Computed values

| Crystal | System | Theory | Remark | ν̃_harm [cm-1] |
|---|---|---|---|---|
| (101)-oriented alpha-cristobalite SiO2 with 4.9 Q3 Si-OH surface sites per nm² | band of the antisymmetric Ru-C stretch of CH bonded to two C and Ru (mixed with the skeletal bend at CH bonded to two C and Ru; one mode per cell) at the reacting site before the step O-Ru(C5H5)* + H2O → O-Ru(OH)* + CpH (earlier: RuCp2 binds at O-H and loses Cp as CpH), A_cell = 1.6 nm² | rev-vdW-DF2 | such values missed their lab check in r2SCAN+rVV10 | 465 |